DFT results

DFT-HSE06 run on 4H-SiC, point defect Cr_Si, 4H polytype, charge -2, spin 2, on the quasi-cubic site of Si, about C3v symmetry, nucleus: C with 4 Si at 1.87 to 1.92 Å, 4.8 Å from the atom with the most spin, mean of 3 alike finished: smallest-magnitude principal value of the ¹³C hyperfine tensor = 1.22 MHz, middle principal component of the carbon-13 HFC tensor (ordered by magnitude) = 1.26 MHz, A(¹³C) principal value (largest in magnitude) = 1.90 MHz, core polarisation term of the ¹³C isotropic HFCC = -0.04 MHz